Simulation summary

formula	system	method	remark	segregation energy at the most stable site, relative to the most stable site in bulk Ir (negative = bound) [eV]
C-doped Σ5 (210)[001] symmetric tilt grain boundary in fcc Ir	areal solute density 1.21 atoms/nm²	DFT (PBEsol)	the same calculation in r2SCAN missed its lab check	-1.71